Computed values

At the HISS+SOC level, the (110) face of Ca$_{2}$LaCu (P4mm, no. 99) (film thickness 5.1 Å) shows a calculated band gap of 0.00 eV.
According to DFT-HSE06, the (11$\bar{2}$0) face of Ni$_{3}$C (nickel carbide) (P6$_{3}$22, no. 182) (film thickness 11.3 Å) has a calculated band gap of 0.00 eV.